r²SCAN+U+rVV10 predicts that Ni(OH)Cl (space group R3m) has a distance to the next valence band of its spin of 0.00 eV.